Crystal, System, Functional, Remark, Result
V atom inserted into amorphous Ta39Al14N47, "relaxed from the largest voids, site-averaged", PBEsol on r2SCAN geometries, the same calculation in r2SCAN missed its lab check; a learned potential made the glass; single hops understate the barrier to diffusion, "minimum migration energy for one hop 1.29 eV; solution energy at the saddle point of the lowest-barrier hop, relative to bulk V 1.96 eV"
bare InP (110) substrate, "O atom (bonded to Mo, and to In of the surface; one of 2 alike) of intact adsorbed MoO2Cl2, 0.68 nm⁻² coverage", r2SCAN ΔSCF on r2SCAN+rVV10 geometries, "its lab check passed, but had no case like this; less sure, as electrons probably drifted into a level that the hole pulls down", "O 1s core-level binding energy (CLBE, from the surface's pre-adsorption vacuum level, aligned to one measured peak) 535.79 eV"
zinc-blende gallium monoarsenide, "nitrogen–hydrogen complex (N_{As}–H_{i}), q = 0, S = 1/2, approximately C_3v symmetry", PBEsol on HSE06 geometries, -, total spin population on the As atoms 0.30 electrons; total spin population on the Ga atoms 0.47 electrons; total spin population on the H atoms 0.17 electrons; total spin population on the N atoms 0.06 electrons
"OSiMe3- and OH-terminated amorphous SiO2 (2.1 and 2.1 per nm², respectively)", "Cl atom (bonded to Hf; Cl-Hf 2.40 Å; one of 2 alike) of intact adsorbed HfCl4, 0.69 nm⁻² coverage", r2SCAN ΔSCF on r2SCAN+rVV10 geometries, "its lab check passed, but had no case like this; one small patch, and a learned potential made the glass; the surface is metastable, as it has a lower form", "Cl 2p3/2 core-level binding energy (CLBE, from the surface's pre-adsorption vacuum level, aligned to one measured peak) 203.14 eV"
a Si vacancy with added H near the interface of HfO2 on Si(001), "3.1 Å into the Si from interface 1, the upper (001) face of Si against HfO2", DFT-HSE06, one site in one model; a metastable level; the passivant doesn't stay bonded at the defect; includes a wider rearrangement of the stack; the defect moves or rebonds away from this site; its depth differs with its charge; this method missed its lab check, "trap energy E_T − E_V for the +1/0 transition, referenced to the Si valence band 0.93 eV"
4H-carborundum, "calcium replacing silicon (CaSi), 4H polytype, charge 0, spin 1, on the quasi-cubic site of Si, about Cs symmetry, nucleus: Si with 4 C at 1.86 to 1.91 Å, 1.86 Å from the atom with the most spin, mean of 4 alike", DD-PBE0 on HSE06 geometries, -, site spin magnetisation (Voronoi-cell integration) 0.005 electrons
gas-phase abstraction Ru(acac)3 + OH → Ru(CH3C(O)CHC(CH2)O)(acac)2 + H2O, acac: acetylacetonate, PBE0-D3(BJ)//ωB97X-D3(BJ), the same calculation in ωB97M-V missed its lab check on activation energies, ΔH‡(298 K) relative to separated reactants on the triplet surface -27.7 kJ/mol
(110)-oriented CuI surface, "reaction Cu* + I* + 2 pyridine(g) → Cu vacancy + CuI(py)2(g) (py = pyridine) at a top Cu atom (originally bonded to 3 I), 1.52 nm² supercell", rev-vdW-DF2//r2SCAN+rVV10, not checked against measurements; includes a rearrangement of the surface; the vacancy's form may be peculiar to r2SCAN+rVV10, overall reaction energy per atom removed 0.83 eV